First-principles data

We ran PBEsol on trigonal Sc6IrTe2 (P31m) and found that its mean density of states in a window of roughly ±0.4 eV centred on EF is 1.029 states/eV per atom.
When tetragonal Ba2LiAg3InGe3 (P-4m2) is calculated with PBEsol, the mean density of states in a window of roughly ±0.4 eV centred on EF is 0.520 states/eV per atom and the Ba2LiAg3In4–Ba2LiAg3Ge4 mixing energy (P-4m2 endmembers as reference) is -12.20 meV per atom.